## AlBiO₆Pt (space group #163)
r²SCAN results
G-modulus: 98.4 GPa
elastic modulus: 245 GPa
Poisson ratio: 0.24
mass density: 8.77 g/cc
incompressibility K: 155 GPa
universal elastic anisotropy index: 0.45

## BaAg2F4 (space group I41/a)
r²SCAN results
G-modulus: 9.4 GPa
elastic modulus: 26.1 GPa
Poisson ratio: 0.39
mass density: 5.79 g/cc
incompressibility K: 39.9 GPa
universal elastic anisotropy index: 0.91

## IrZnZr₂ (space group #11)
r²SCAN results
G-modulus: 54.0 GPa
elastic modulus: 143 GPa
Poisson ratio: 0.32
mass density: 9.75 g/cc
incompressibility K: 133 GPa
universal elastic anisotropy index: 1.1

## O₇V₃ (space group #59)
r2SCAN+U+rVV10 results
G-modulus: 45.2 GPa
elastic modulus: 113 GPa
Poisson ratio: 0.25
mass density: 3.65 g/cc
incompressibility K: 48.9 GPa
universal elastic anisotropy index: 3.8
lab value: O7V3 (C2/c): density = 3.46 g/cm³ (single crystal, macroscopic density)

## AgPSe₄ (space group #2)
r2SCAN+rVV10 results
G-modulus: 7.2 GPa
elastic modulus: 18.6 GPa
Poisson ratio: 0.29
mass density: 4.44 g/cc
incompressibility K: 11.4 GPa
universal elastic anisotropy index: 6.4

## FGaSe (space group #58)
r2SCAN+rVV10 results
G-modulus: 22.5 GPa
elastic modulus: 55.6 GPa
Poisson ratio: 0.24
mass density: 4.85 g/cc
incompressibility K: 32.5 GPa
universal elastic anisotropy index: 0.98

## BiZr₃ (space group #11)
r²SCAN results
G-modulus: 37.7 GPa
elastic modulus: 98.8 GPa
Poisson ratio: 0.31
mass density: 8.31 g/cc
incompressibility K: 85.0 GPa
universal elastic anisotropy index: 1.5

## CsTe₂Y (space group #166)
r2SCAN+rVV10 results
G-modulus: 18.3 GPa
elastic modulus: 45.8 GPa
Poisson ratio: 0.25
mass density: 5.09 g/cc
incompressibility K: 31.0 GPa
universal elastic anisotropy index: 1.1

## Si₃Y (space group #139)
r²SCAN results
G-modulus: 51.7 GPa
elastic modulus: 131 GPa
Poisson ratio: 0.26
mass density: 4.07 g/cc
incompressibility K: 92.4 GPa
universal elastic anisotropy index: 0.06

## IrRhTi₆ (space group #65)
r²SCAN results
G-modulus: 70.7 GPa
elastic modulus: 185 GPa
Poisson ratio: 0.31
mass density: 7.71 g/cc
incompressibility K: 158 GPa
universal elastic anisotropy index: 0.03

## Cl₆GaSb (space group #14)
r2SCAN+rVV10 results
G-modulus: 5.6 GPa
elastic modulus: 14.3 GPa
Poisson ratio: 0.28
mass density: 2.98 g/cc
incompressibility K: 9.4 GPa
universal elastic anisotropy index: 1.3

## CuK₂Sb (space group #63)
r2SCAN+rVV10 results
G-modulus: 9.4 GPa
elastic modulus: 24.5 GPa
Poisson ratio: 0.31
mass density: 3.46 g/cc
incompressibility K: 20.8 GPa
universal elastic anisotropy index: 3.1

## C₄Hf₈N₃ (space group #12)
r²SCAN results
G-modulus: 171 GPa
elastic modulus: 414 GPa
Poisson ratio: 0.21
mass density: 13.1 g/cc
incompressibility K: 239 GPa
universal elastic anisotropy index: 0.00

## B₄Co₂Ta (space group #71)
r²SCAN results
G-modulus: 213 GPa
elastic modulus: 522 GPa
Poisson ratio: 0.22
mass density: 9.72 g/cc
incompressibility K: 313 GPa
universal elastic anisotropy index: 0.04

## Y4Ge3S12 (space group R3c)
r²SCAN results
G-modulus: 16.1 GPa
elastic modulus: 44.2 GPa
Poisson ratio: 0.37
mass density: 3.86 g/cc
incompressibility K: 56.2 GPa
universal elastic anisotropy index: 2.2

## Bi3Al5O12 (space group Ia-3d)
r²SCAN results
G-modulus: 87.6 GPa
elastic modulus: 225 GPa
Poisson ratio: 0.28
mass density: 6.86 g/cc
incompressibility K: 174 GPa
universal elastic anisotropy index: 0.02

## AgAl₅Pd₄ (space group #123)
r²SCAN results
G-modulus: 53.5 GPa
elastic modulus: 144 GPa
Poisson ratio: 0.34
mass density: 7.62 g/cc
incompressibility K: 154 GPa
universal elastic anisotropy index: 1.9

## PSbTe₂Y₄ (space group #10)
r2SCAN+rVV10 results
G-modulus: 43.8 GPa
elastic modulus: 109 GPa
Poisson ratio: 0.24
mass density: 5.75 g/cc
incompressibility K: 71.1 GPa
universal elastic anisotropy index: 1.0

## Au₄Sc₅Ti (space group #123)
r²SCAN results
G-modulus: 33.5 GPa
elastic modulus: 90.5 GPa
Poisson ratio: 0.35
mass density: 8.91 g/cc
incompressibility K: 101 GPa
universal elastic anisotropy index: 2.3

## GaScZr₂ (space group #123)
r²SCAN results
G-modulus: 42.8 GPa
elastic modulus: 110 GPa
Poisson ratio: 0.29
mass density: 6.03 g/cc
incompressibility K: 85.6 GPa
universal elastic anisotropy index: 0.58

## SrCa3GeSi3 (space group Pmm2)
r²SCAN results
G-modulus: 37.6 GPa
elastic modulus: 90.8 GPa
Poisson ratio: 0.21
mass density: 3.03 g/cc
incompressibility K: 51.7 GPa
universal elastic anisotropy index: 0.19

## NiO₆V₂ (space group #2)
r2SCAN+U results
G-modulus: 61.1 GPa
elastic modulus: 154 GPa
Poisson ratio: 0.26
mass density: 4.36 g/cc
incompressibility K: 106 GPa
universal elastic anisotropy index: 0.39

## ordered V₂Ga₂.₅Al₀.₅ (space group #83)
r²SCAN results
G-modulus: 76.0 GPa
elastic modulus: 189 GPa
Poisson ratio: 0.24
mass density: 6.70 g/cc
incompressibility K: 122 GPa
universal elastic anisotropy index: 0.82

## Hf3Se2 (space group I4/mmm)
r2SCAN+rVV10 results
G-modulus: 51.4 GPa
elastic modulus: 124 GPa
Poisson ratio: 0.20
mass density: 10.9 g/cc
incompressibility K: 51.9 GPa
universal elastic anisotropy index: 2.7